Formula	Case	Method	Remark	Energy barrier measured from the isolated adsorbed reactants [eV]
the reaction Ru(EtCp)2* + H* → Ru(EtCp)* + EtCpH* on Ru(0001) precovered with 10.1 H per nm²	1.59 nm² cell, EtCpH: 1-ethylcyclopentadiene	r2SCAN+rVV10//rev-vdW-DF2	the same calculation in rev-vdW-DF2 missed its lab check on clean surfaces' barriers; the search may have missed a lower arrangement of the layer; the path may rise further; only an estimate, as no saddle converged	1.12
reaction of adsorbed cyclo[CCHCHCHCH] with adsorbed O to adsorbed cyclo[CCCHCHCH] and OH on Mo(111)	-	optB88-vdW//rev-vdW-DF2	the same calculation in rev-vdW-DF2 missed its lab check	1.12
NH* + O* -> OH* + N* step on the Ir(111) slab	-	rev-vdW-DF2	this method missed its lab check	1.56
Rh(CH2CHCHCH2)* + O* → Rh(CH2CHCHCH)* + OH* on Rh(111)	-	RPBE//rev-vdW-DF2	-	1.37
the reaction ZrCl4* + H* → ZrCl3* + HCl* on Si-terminated ZrSi2(021) (axes c < a < b)	-	rev-vdW-DF2	this method missed its lab check; the saddle is mainly another motion than the bond's breaking	1.51